Calculated properties

Crystal  Symmetry  observed  Functional  Remark  Formation enthalpy [eV atom⁻¹]
Ag2Cu2In3Sn  Pmm2  -  GGA-PBEsol  doubtful: it includes the strain energy of another functional's geometry  0.01
HfSiC2  P63mc  -  r²SCAN  doubtful  -0.17
Al4SSe2Te  #160  -  PET-OMat-S+D3(BJ) (machine-learned potential)  -  -0.58
SiO2  P6222  SiO2 (α-quartz): formation enthalpy = -910.7 kJ/mol (298 K, assessed for consistency with phase equilibria)  GGA-PBE  doubtful: it includes the strain energy of another functional's geometry  -2.76